Computed values

1. Mg3PtAl3Ge2 [P-62m]: LDA calculated band gap 0.00 eV
2. triiron aluminide (Fe₃Al) [Fm-3m, no. 225], neutral interstitial H (Hᵢ), supercell of 32 atoms, under aluminum-rich conditions: r2SCAN+rVV10 (remark: doubtful: it includes the strain energy of another functional's geometry) formation energy 0.39 eV